Computed values

When the gas-phase ion-pair dissociation e⁻ + VOBr → VO⁺ + Br⁻ + e⁻ is calculated with CCSD(T)//ωB97X-D3(BJ) (remark: not checked against measurements; some of this molecule's thresholds have a large triples correction), the thermochemical reaction threshold ΔE(0 K) is 7.85 eV.
We ran PBE0-D3(BJ)//ωB97X-D3(BJ) on the gas-phase electron-impact dissociative ionization Pt(C<sub>2</sub>H<sub>4</sub>)(CO)<sub>2</sub> + e⁻ → C<sub>2</sub>H<sub>4</sub>⁺ + Pt(CO)<sub>2</sub> + 2e⁻ (remark: not checked against measurements) and found that its thermochemical reaction threshold ΔE(0 K) is 11.43 eV.
We ran B2GP-PLYP-D3(BJ)//ωB97X-D3(BJ) on the dissociation of an isolated COI<sub>2</sub> molecule into CI<sub>2</sub> and O⁻ upon capture of a free electron (remark: not checked against measurements) and found that its thermochemical reaction threshold ΔE(0 K) is 5.97 eV.
We ran ωB97M-V//ωB97X-D3(BJ) on the reaction WOS<sub>2</sub>(g) + e⁻ → WS<sub>2</sub>⁻(g) + O(g) (remark: not checked against measurements) and found that its thermochemical reaction threshold ΔE(0 K) is 3.77 eV.